We ran r²SCAN on an In atom (bonded to 5 O; to 4 O without the defect; 3.27 Å from the defect) at an O vacancy holding one H (charge +1; as H on metal; the missing O was bonded to 1 In, 1 Ga and 1 Zn; nearest metals Ga at 1.5 Å, Zn at 2.4 Å, In at 3.3 Å, Zn at 3.4 Å and Zn at 3.4 Å) in low-density non-crystalline InGaZnO4 (mass density 5.24 g/cm³) (remark: not checked against measurements; a learned potential made the glass; without the cell's charged background, about 0.2 eV higher per unit of positive charge; with the core hole its sign may differ) and found that its initial-state In 1s binding-energy shift (relative to its element's mean in the defect-free film) is 0.01 eV and its initial-state In 1s binding-energy shift (relative to the same atom without the defect) is 0.05 eV.